Calculated properties

When C8H12N2O3 (P21) is calculated with r²SCAN + spin-orbit coupling, the spin splitting ΔEVB is 0.00 meV and the magnitude of the conduction-band spin splitting is 0.00 meV.
We ran r²SCAN + spin-orbit coupling on Zr4O5N2 (No. 1) and found that its spin splitting ΔEVB is 4 meV, its spin-splitting parameter α of the valence band is 0.07 eV Å and its magnitude of the conduction-band spin splitting is 0.00 meV.
When C13H10N2O (No. 4) is calculated with r²SCAN + spin-orbit coupling, the spin splitting ΔEVB is 0.00 meV and the magnitude of the conduction-band spin splitting is 0.00 meV.
We ran r²SCAN + spin-orbit coupling on Li(N2H4)(BH4) (No. 9) and found that its spin splitting ΔEVB is 0.00 meV and its magnitude of the conduction-band spin splitting is 0.00 meV.
When C8H8Br2N2OSTe (P-1) is calculated with r²SCAN + spin-orbit coupling, the spin splitting ΔEVB is 0.00 meV, the spin-splitting parameter α of the valence band is 0.00 eV Å, the magnitude of the conduction-band spin splitting is 0.00 meV and the linear spin-splitting coefficient of the conduction band is 0.00 eV Å.
When the barium hafnium sulfide Ba2HfS4 (No. 62) is calculated with r²SCAN + spin-orbit coupling, the spin splitting ΔEVB is 0.00 meV, the spin-splitting parameter α of the valence band is 0.00 eV Å, the magnitude of the conduction-band spin splitting is 0.00 meV and the linear spin-splitting coefficient of the conduction band is 0.00 eV Å.
When alpha-Hg2MoO4 (C2/c) is calculated with r²SCAN + spin-orbit coupling, the spin splitting ΔEVB is 0.00 meV, the spin-splitting parameter α of the valence band is 0.00 eV Å, the magnitude of the conduction-band spin splitting is 0.00 meV and the linear spin-splitting coefficient of the conduction band is 0.00 eV Å.
When the cesium thallium protactinium bromide CsTl2PaBr8 (No. 10) is calculated with r²SCAN + spin-orbit coupling, the spin splitting ΔEVB is 0.00 meV, the spin-splitting parameter α of the valence band is 0.00 eV Å, the magnitude of the conduction-band spin splitting is 0.00 meV and the linear spin-splitting coefficient of the conduction band is 0.00 eV Å.
When Rb2K3AgP2 (P63/mmc) is calculated with r²SCAN + spin-orbit coupling, the spin splitting ΔEVB is 0.00 meV, the spin-splitting parameter α of the valence band is 0.00 eV Å, the magnitude of the conduction-band spin splitting is 0.00 meV and the linear spin-splitting coefficient of the conduction band is 0.00 eV Å.
We ran r²SCAN + spin-orbit coupling on Rb4La3SbS8 (No. 166) and found that its spin splitting ΔEVB is 0.00 meV, its spin-splitting parameter α of the valence band is 0.00 eV Å, its magnitude of the conduction-band spin splitting is 0.00 meV and its linear spin-splitting coefficient of the conduction band is 0.00 eV Å.
When Ge3As2Te6 (No. 166) is calculated with r²SCAN + spin-orbit coupling, the spin splitting ΔEVB is 0.00 meV, the spin-splitting parameter α of the valence band is 0.00 eV Å, the magnitude of the conduction-band spin splitting is 0.00 meV and the linear spin-splitting coefficient of the conduction band is 0.00 eV Å.
We ran r²SCAN + spin-orbit coupling on GeO2 (germania) (No. 15) and found that its spin splitting ΔEVB is 0.00 meV, its spin-splitting parameter α of the valence band is 0.00 eV Å, its magnitude of the conduction-band spin splitting is 0.00 meV and its linear spin-splitting coefficient of the conduction band is 0.00 eV Å.
When the palladium scandium oxide Pd2Sc2O7 (No. 227) is calculated with r²SCAN + spin-orbit coupling, the spin splitting ΔEVB is 0.00 meV, the spin-splitting parameter α of the valence band is 0.00 eV Å, the magnitude of the conduction-band spin splitting is 0.00 meV and the linear spin-splitting coefficient of the conduction band is 0.00 eV Å.
We ran r²SCAN + spin-orbit coupling on Na3Sb3O6(AsO4)2 (No. 14) and found that its spin splitting ΔEVB is 0.00 meV, its spin-splitting parameter α of the valence band is 0.00 eV Å, its magnitude of the conduction-band spin splitting is 0.00 meV and its linear spin-splitting coefficient of the conduction band is 0.00 eV Å.
We ran r²SCAN + spin-orbit coupling on the strontium tungsten nitride Sr3W5N12 (No. 230) and found that its spin splitting ΔEVB is 0.00 meV, its spin-splitting parameter α of the valence band is 0.00 eV Å, its magnitude of the conduction-band spin splitting is 0.00 meV and its linear spin-splitting coefficient of the conduction band is 0.00 eV Å.
We ran r²SCAN + spin-orbit coupling on Li2PdP2O7 (No. 74) and found that its spin splitting ΔEVB is 0.00 meV, its spin-splitting parameter α of the valence band is 0.00 eV Å, its magnitude of the conduction-band spin splitting is 0.00 meV and its linear spin-splitting coefficient of the conduction band is 0.00 eV Å.